First-principles data

r²SCAN+rVV10 run on monoclinic Sn2BiAgSe4 (P2/m) finished: states at the Fermi level = 0.085 per eV per atom
r2SCAN meta-GGA run on cubic In5PdS8 (F-43m) finished: log moment slope with log volume = 0.18, hydrostatic bulk modulus = 77.2 GPa
r2SCAN meta-GGA run on orthorhombic NpNiNaS3 (Cmcm) finished: mean Bader charge (Na) = 0.89 e, mean Bader charge (Ni) = 0.48 e, mean Bader charge (Np) = 1.92 e, mean Bader charge (S) = -1.09 e
r²SCAN+U+rVV10 shifted to the HSE06 gap run on trigonal MnPbCaCl6 (P-31c) finished: refractive index at long wavelengths = 1.86, electronic permittivity = 3.47, refractive index at 589 nm = 1.91, birefringence at long wavelengths = 0.016, birefringence at 589 nm = 0.016, Abbe number = 27
r2SCAN meta-GGA run on MgPd5Si2 (Immm) finished: electrons per atom (filled shells, Pd 4d) = 9.3, band centre from the Fermi level (filled shells, Pd 4d) = -3.71 eV, electrons per atom (filled shells, Si 3p) = 2.7, band centre from the Fermi level (filled shells, Si 3p) = -4.62 eV
r2SCAN meta-GGA run on Sc3Ru2Ga (P4/mmm) (remark: metallic, and in good metals electrons carry most of the heat) finished: electronic thermal conductivity by Wiedemann Franz at 300 K = 70 W/(m K), bulk over shear modulus = 2.05, longitudinal sound speed = 5.57 km/s, transverse sound speed = 3.03 km/s, mean sound speed = 3.38 km/s, Debye temperature = 390 K, minimum lattice thermal conductivity = 0.97 W/(m K)
r2SCAN meta-GGA run on cubic In2Zr6S (Fm-3m) finished: field gradient Vzz (Zr) = -11.3 ×10²¹ V/m², field gradient's asymmetry (Zr) = 0.00, quadrupole coupling size (Zr) = 48.3 MHz, highest NQR line (Zr) = 14.5 MHz, field gradient Vzz (In) = 0.00 ×10²¹ V/m², field gradient Vzz (S) = 0.00 ×10²¹ V/m²
r2SCAN meta-GGA run on tetragonal Al2ZnAuCa (I4mm) finished: nearest neighbours (Au–Zn) = 2.57 Å, nearest neighbours (Zn–Al) = 2.58 Å, nearest neighbours (Ca–Zn) = 3.20 Å
r2SCAN meta-GGA run on trigonal AuCu7Pt4 (P-3m1) finished: states at the Fermi level = 0.35 per eV per atom
r²SCAN+rVV10 shifted to the HSE06 gap run on Rb3K3MgBr8 (R-3m) finished: onset of direct absorption at 1 per μm = 5.34 eV, calculated onset above band gap = 0.04 eV, onset of direct absorption at 10 per μm = 6.33 eV, direct absorption at 589 nm = 0.00 per μm, efficiency of an ideal solar cell 0.5 μm thick by direct absorption = 0.0 %
r²SCAN+rVV10 run on monoclinic C7H10O5 (P21) finished: energy above hull = 227 meV/atom, cohesive energy = 4.66 eV/atom, density = 1.65 g/cm³
r2SCAN meta-GGA run on SrAg2In2 (C2/m) finished: absorption of a small sphere in water (400 to 700 nm) = 25 μm²/μm³, absorption of a small sphere in water (700 to 1350 nm) = 4.0 μm²/μm³
r²SCAN+rVV10 run on triclinic C10H10O4 (P-1) finished: electron density of states mass = 9.8 m_e, effective density of conduction states at 300 K = 7.7e+20 per cm³, distance to the next conduction band = 0.29 eV, hole mass = 6.6 m_e, hole density of states mass = 9.5 m_e, effective density of valence states at 300 K = 7.3e+20 per cm³
r2SCAN meta-GGA run on orthorhombic CoNbAs (Pnma) finished: electrons per atom (filled shells, As 4p) = 3.6, band centre from the Fermi level (filled shells, As 4p) = -5.48 eV
r2SCAN meta-GGA run on monoclinic RhNb6Ti2 (C2/m) finished: absorption of a small sphere in water (400 to 700 nm) = 12 μm²/μm³, absorption of a small sphere in water (700 to 1350 nm) = 3.2 μm²/μm³
r2SCAN meta-GGA run on tetragonal GaPdNi2 (P4/mmm) finished: width of hyperbolic range = 0.00 eV, mean interband ε2 from 800 to 2500 nm = 49